formula; space group; method; remark; result
BeCd6S3Te4; No. 160; r²SCANh; -; theoretical energy gap 1.03 eV
YScInN3; Imm2; AM05; doubtful: it includes the strain energy of another functional's geometry; heat of formation -1.31 eV per atom